DFT results

r²SCAN run on magnesium zinc selenide (MgZn3Se4) (P-43m, #215), point defect W_Mg, atomically ordered alloy finished: net atomic charge of W from Bader analysis, defect charge state +3 = 1.49 e, net atomic charge of W from Bader analysis, defect charge state +2 = 1.38 e